When Ba₂Ga₆IrRu (space group Fm-3m, #225) is calculated with HISS, the DOS within ~0.4 eV of EF is 0.308 states/eV per atom.
We ran DFT-PBEsol on BaCa3Ir (space group R-3m) and found that its DOS within ~0.4 eV of EF is 0.778 states/eV per atom.
We ran DFT-PBEsol on Ge₄Pd₃ (space group R-3m, #166) and found that its DOS within ~0.4 eV of EF is 0.376 states/eV per atom.
When GeHg₄Sn₃Sr₆ (space group C2, #5) is calculated with DFT-r2SCAN, the DOS within ~0.4 eV of EF is 0.491 states/eV per atom.